We ran RPBE on vacancy-mediated vanadium diffusion on the cobalt sublattice in hcp Co (space group P6_3/mmc) (path: the lowest for long-range travel) (remark: a rival form or path lies close; this method missed its lab check) and found that its migration barrier at a hydrostatic volume change of -1.5% is 0.919 eV, its migration barrier at a hydrostatic volume change of +1.5% is 0.844 eV, its migration barrier at -2% biaxial strain in the (001) plane is 0.930 eV, its migration barrier at +2% biaxial strain in the (001) plane is 0.810 eV, its migration barrier at -1% strain under uniaxial stress along [100] in the most favourable orientation is 0.845 eV and its migration barrier at +1% strain under uniaxial stress along [100] in the most favourable orientation is 0.844 eV. We ran DFT (r2SCAN) on Fe migration by the interstitial mechanism in monoclinic ZrO2 (space group P21/c) (path: the lowest for long-range travel along one line, charge +3) (remark: a change of spin could lower the barrier; a rival form or path lies close; the supercell may bias an open shell's anisotropy; a doubtful electronic state; not checked against measurements) and found that its migration barrier at a hydrostatic volume change of -1.5% is 3.304 eV, its migration barrier at a hydrostatic volume change of +1.5% is 3.041 eV, its migration barrier at -2% biaxial strain in the (001) plane is 2.990 eV, its migration barrier at +2% biaxial strain in the (001) plane is 3.218 eV, its migration barrier at -1% strain under uniaxial stress along [100] is 3.131 eV and its migration barrier at +1% strain under uniaxial stress along [100] is 3.204 eV.